formula, symmetry, functional, result
Zn3Cr3O8, R-3m, r2SCAN+U, PDOS(E_F) of zinc 3d orbitals per eV per atom of Zn 0.072; PDOS(E_F) of chromium 3d orbitals per eV per atom of Cr 0.62; PDOS(E_F) of oxygen 2p orbitals per eV per atom of O 0.22
hafnium indium carbide, R3m, r²SCAN, PDOS(E_F) of hafnium 5d orbitals per eV per atom of Hf 0.32; PDOS(E_F) of indium 5s orbitals per eV per atom of In 0.032; PDOS(E_F) of indium 5p orbitals per eV per atom of In 0.11; PDOS(E_F) of carbon 2p orbitals per eV per atom of C 0.031